{"compound": "M'-YTaO4", "space_group": "P2/c", "method": "BLYP", "hole effective mass (harmonic mean over directions) [m0]": 2.101}
{"compound": "Bi5SbSeTe8", "system": "sheet, +1.5% uniaxial strain along a shortest lattice vector", "method": "r²SCAN", "ionization energy [eV]": 5.5}